{"compound": "beta-silicon nitride", "system": "substitutional Fe on the Si site, charge -2, spin 2, about Cs symmetry, nucleus: Fe with 4 N at 1.95 to 1.97 Å, part of the defect and with the most spin", "method": "r2SCAN on HSE06 geometries", "remark": "transition-metal guests' couplings missed their lab check; the orbital term is left out, and may be large", "isotropic ⁵⁷Fe hyperfine coupling a [MHz]": -11.2, "axial ⁵⁷Fe hyperfine coupling b (A∥ = a + 2b) [MHz]": -4.78}
{"compound": "the reaction OH* → H* + O* on Si-terminated NbSi2(10-12)", "method": "rev-vdW-DF2", "remark": "this method missed its lab check", "activation barrier from the adsorbed reactant [eV]": 0.89}